Formula, Space group, Method, Remark, Result
ZnCd4SeTe4, Imm2, DFT (LDA), -, hole mass (harmonic mean over directions) 0.105 m_e
AlMnSi, "Pnma, orthorhombic", DFT-HSE06, doubtful, hole mass (harmonic mean over directions) 1.054 m_e
Ba2CN2Cl2, "C2/m, monoclinic", DFT-PBEsol, doubtful, hole mass (harmonic mean over directions) 4.995 m_e
Sr4SeS5, "Cm, monoclinic", OFR2, -, hole mass (harmonic mean over directions) 0.509 m_e
InYNa2O4, "P2/m, monoclinic", DFT-r2SCAN, doubtful, hole mass (harmonic mean over directions) 1.403 m_e
ZrSeH2, "R3m, rhombohedral", TASK, -, hole mass (harmonic mean over directions) 1.744 m_e
BT2, "Pmmn, orthorhombic", DFT-PBEsol, -, hole mass (harmonic mean over directions) 1.970 m_e; shear modulus (Hill average) 38.91 GPa; Young's modulus (Hill average) 96.85 GPa; Poisson's ratio (Hill average) 0.245; longitudinal speed of sound in a polycrystal 5.119 km/s
AuScO2, "R-3m, rhombohedral", DFT-PBEsol, -, hole mass (harmonic mean over directions) 0.351 m_e; shear modulus (Hill average) 43.80 GPa; Young's modulus (Hill average) 119.8 GPa; elastic constant C11 210.8 GPa; elastic constant C12 76.67 GPa
ZnRb2Cl2Br2, "I4/mmm, tetragonal", DFT-r2SCAN, doubtful, hole mass (harmonic mean over directions) 1.975 m_e
B4P2AsSb, P-4m2, GFN1-xTB (tight binding), -, hole mass (harmonic mean over directions) 0.201 m_e; shear modulus (Hill average) 114.4 GPa; Young's modulus (Hill average) 272.8 GPa; elastic constant C11 323.3 GPa; elastic constant C12 34.71 GPa
ZnCdBe2Te4, "I-4, tetragonal", DFT-PBEsol, -, hole mass (harmonic mean over directions) 0.262 m_e; shear modulus (Hill average) 27.16 GPa; Young's modulus (Hill average) 69.45 GPa; elastic constant C11 78.96 GPa; elastic constant C12 40.58 GPa
RbLi2AsBr6, R-3, DFT-r2SCAN, -, hole mass (harmonic mean over directions) 2.534 m_e